Simulation summary

| crystal | space group | case | theory | remark | result |
|---|---|---|---|---|---|
| Hf<sub>3</sub>TiW<sub>8</sub> | R3m | +1.6% [0001] uniaxial strain | GGA-PBEsol | - | density of electronic states g(E) within roughly 0.4 eV on either side of the Fermi level 0.480 states/eV per atom; strain energy per atom 3.946 meV per atom; uniaxial stress σ (positive in tension) 4.509 GPa |
| TaMo<sub>2</sub>Cu<sub>2</sub>Al<sub>6</sub> | Cm | +0.8% (001) biaxial strain | GGA-PBE | - | density of electronic states g(E) within roughly 0.4 eV on either side of the Fermi level 0.464 states/eV per atom; strain energy per atom 1.130 meV per atom; direction-averaged in-plane stress σ<sub>ip</sub> (positive for tension) 1.524 GPa |
| LaFe4P12 | Im-3 | -0.8% uniaxial strain along [111] | PW91 | - | density of electronic states g(E) within roughly 0.4 eV on either side of the Fermi level 0.308 states/eV per atom |
| VTa<sub>2</sub>NbS<sub>8</sub> | Pmmm | -1% (001) biaxial strain | r²SCAN | - | density of electronic states g(E) within roughly 0.4 eV on either side of the Fermi level 0.426 states/eV per atom; spin polarisation of the electronic states near the Fermi level 25.54 %; largest local spin magnetic moment μ<sub>spin</sub> 1.540 μB |
| TiTaNbC<sub>3</sub> | P-3m1 | 33% unlike-species pairs, P-3m1 ordering | WC | - | density of electronic states g(E) within roughly 0.4 eV on either side of the Fermi level 0.315 states/eV per atom |
| Ag<sub>3</sub>NbSe<sub>4</sub> | Imm2 | - | GGA-PBE | - | density of electronic states g(E) within roughly 0.4 eV on either side of the Fermi level 0.310 states/eV per atom |
| HfMoN2 | P-3m1 | P-3m1 order with 25% unlike pairs | LDA | - | density of electronic states g(E) within roughly 0.4 eV on either side of the Fermi level 0.393 states/eV per atom |
| Ca3P2As4I4 | P3m1 | - | AM05 | - | density of electronic states g(E) within roughly 0.4 eV on either side of the Fermi level 0.564 states/eV per atom |
| Zr3VO8 | Pm-3m | - | GGA-PBE | - | density of electronic states g(E) within roughly 0.4 eV on either side of the Fermi level 0.214 states/eV per atom; spin polarisation of the electronic states near the Fermi level 98.93 %; largest local spin magnetic moment μ<sub>spin</sub> 1.229 μB |
| GaVTe<sub>4</sub> | P2/m | -1.5% [001] uniaxial strain | GGA-PBE | - | density of electronic states g(E) within roughly 0.4 eV on either side of the Fermi level 0.605 states/eV per atom; largest local spin magnetic moment μ<sub>spin</sub> 1.178 μB |
| Sn<sub>2</sub>Pb<sub>4</sub>C<sub>3</sub>Ge<sub>3</sub> | P3m1 | - | r2SCAN+rVV10 | - | density of electronic states g(E) within roughly 0.4 eV on either side of the Fermi level 0.286 states/eV per atom |
| hexagonal Ta<sub>5</sub>Si<sub>3</sub> | P6<sub>3</sub>/mcm | +1% (0001) biaxial strain | GGA-PBE | - | density of electronic states g(E) within roughly 0.4 eV on either side of the Fermi level 0.650 states/eV per atom; strain energy per atom 4.579 meV per atom; direction-averaged in-plane stress σ<sub>ip</sub> (positive for tension) 4.458 GPa |
| HfTaC<sub>2</sub> | P2/m | +3.6% [100] uniaxial strain | vdW-DF | - | density of electronic states g(E) within roughly 0.4 eV on either side of the Fermi level 0.273 states/eV per atom; strain energy per atom 21.47 meV per atom; uniaxial stress σ (positive in tension) 15.27 GPa |
| Fe<sub>7</sub>Co<sub>6</sub>Ni | P2/m | +1% (001) biaxial strain, out-of-plane dimension fixed | r²SCAN | - | density of electronic states g(E) within roughly 0.4 eV on either side of the Fermi level 0.516 states/eV per atom; spin polarisation of the electronic states near the Fermi level -48.04 %; largest local spin magnetic moment μ<sub>spin</sub> 3.134 μB |
| ZnCdPbO<sub>3</sub> | P4mm | - | LDA | - | density of electronic states g(E) within roughly 0.4 eV on either side of the Fermi level 0.067 states/eV per atom |
| HfZrGeSiSe8 | I-4 | - | GGA-PBE | - | density of electronic states g(E) within roughly 0.4 eV on either side of the Fermi level 0.277 states/eV per atom |
| klockmannite CuSe | P6<sub>3</sub>/mmc | +3% (0001) biaxial strain | r²SCAN | - | density of electronic states g(E) within roughly 0.4 eV on either side of the Fermi level 0.399 states/eV per atom; strain energy per atom 20.64 meV per atom; direction-averaged in-plane stress σ<sub>ip</sub> (positive for tension) 4.916 GPa |
| V<sub>5</sub>B<sub>2</sub>Si T2 phase | - | +1% (001) biaxial strain | WC | - | density of electronic states g(E) within roughly 0.4 eV on either side of the Fermi level 0.498 states/eV per atom |
| Ta<sub>3</sub>CP<sub>2</sub> | Amm2 | - | GGA-PBEsol | - | density of electronic states g(E) within roughly 0.4 eV on either side of the Fermi level 0.386 states/eV per atom |
| HfWO<sub>4</sub> | Pc | +1.2% shear deformation between [001] and [010] | GGA-PBEsol | - | density of electronic states g(E) within roughly 0.4 eV on either side of the Fermi level 0.336 states/eV per atom; strain energy per atom 0.634 meV per atom; shear stress τ 1.563 GPa |
| MgCo<sub>6</sub>P<sub>4</sub> | P-6m2 | -1% [0001] uniaxial strain | r²SCAN | - | density of electronic states g(E) within roughly 0.4 eV on either side of the Fermi level 0.547 states/eV per atom; strain energy per atom 0.718 meV per atom; uniaxial stress σ (positive in tension) -2.322 GPa |
| TiMoSSe<sub>3</sub> | P3m1 | - | LDA | - | density of electronic states g(E) within roughly 0.4 eV on either side of the Fermi level 0.295 states/eV per atom |
| Ti<sub>4</sub>S<sub>2</sub>Se<sub>3</sub>Te<sub>3</sub> | P3m1 | - | optB88-vdW | - | density of electronic states g(E) within roughly 0.4 eV on either side of the Fermi level 0.658 states/eV per atom |
| Nb2WMoS8 | Cm | - | LDA | doubtful | density of electronic states g(E) within roughly 0.4 eV on either side of the Fermi level 0.432 states/eV per atom |
| CaPb | P4/mmm | - | LDA | - | density of electronic states g(E) within roughly 0.4 eV on either side of the Fermi level 0.395 states/eV per atom |
| Bi-II | - | - | WC | - | density of electronic states g(E) within roughly 0.4 eV on either side of the Fermi level 0.538 states/eV per atom |
| Ta<sub>3</sub>V<sub>7</sub>Ge<sub>6</sub> | P-62m | +4.5% (10-10) biaxial strain, out-of-plane dimension fixed | GGA-PBE | - | density of electronic states g(E) within roughly 0.4 eV on either side of the Fermi level 0.802 states/eV per atom; strain energy per atom 69.13 meV per atom; direction-averaged in-plane stress σ<sub>ip</sub> (positive for tension) 14.49 GPa |
| ZnGa<sub>4</sub> | Ccce | with the lattice vectors of AuGa<sub>4</sub> | GGA-PBEsol | - | density of electronic states g(E) within roughly 0.4 eV on either side of the Fermi level 0.380 states/eV per atom |
| CoNi<sub>4</sub>Si<sub>10</sub> | I4/m | pressure: 10 GPa | GGA-PBEsol | - | density of electronic states g(E) within roughly 0.4 eV on either side of the Fermi level 0.203 states/eV per atom |
| Ti<sub>3</sub>C<sub>2</sub>Ge MAX phase | - | pressure: 1.5 GPa | GGA-PBE | - | density of electronic states g(E) within roughly 0.4 eV on either side of the Fermi level 0.310 states/eV per atom |
| S<sub>3</sub>O<sub>4</sub> | Pmmm | - | PBE+D3(BJ) | doubtful | density of electronic states g(E) within roughly 0.4 eV on either side of the Fermi level 0.445 states/eV per atom |
| Ta<sub>5</sub>HfC<sub>3</sub>Si<sub>3</sub> | Cm | - | GGA-PBE | - | density of electronic states g(E) within roughly 0.4 eV on either side of the Fermi level 0.397 states/eV per atom |